| formula | case | theory | remark | exit angle of the reflected Ar (from the normal) [degrees] | scattering angle of the reflected Ar (from its incident direction) [degrees] |
|---|---|---|---|---|---|
| GaN(0001) partially Cl-terminated, 3 Cl to every 4 top-layer Ga | one impact of a neutral 15 eV Ar atom, incident along the normal, aimed at a point 0.1 Å from the highest atom, which is Cl, on a line that passes 0.13 Å from Cl 2.1 Å above the top and 0.40 Å from Ga at the top, slab at 0 K | r2SCAN molecular dynamics | not checked against measurements; one trajectory, not a mean | 24 | 156 |